Within DFT (PBEsol), SrSnS3 (Pnma, #62) (+3% uniaxial strain along [100]) is found to have a unit-cell parameter a of 8.365 Å, a b-axis lattice constant of 3.843 Å, a unit-cell parameter c of 13.94 Å, a D_calc of 4.483 g/cm3, a mean nearest-neighbour (NN) spacing of 2.632 Å and a shortest Sn–neighbor distance in the first coordination shell of 2.458 Å.